Computed values

When ScTiNi4Al2 (space group P-6m2) is calculated with DFT (PBEsol), the elastic stiffness c33 is 216.0 GPa, the elastic stiffness c44 is 39.83 GPa, the Poisson's ratio ν_H in the Hill approximation is 0.340, the polycrystalline longitudinal sound velocity is 6.100 km/s, the S-wave velocity of the polycrystalline material is 3.003 km/s and the Θ_D (elastic) is 421.3 K.
When hexagonal Sc3Ir2Hg3 (space group #189) is calculated with r2SCAN meta-GGA, the elastic stiffness c33 is 173.3 GPa, the elastic stiffness c44 is 45.36 GPa, the Poisson's ratio ν_H in the Hill approximation is 0.328, the polycrystalline longitudinal sound velocity is 3.754 km/s, the S-wave velocity of the polycrystalline material is 1.898 km/s and the Θ_D (elastic) is 235.9 K.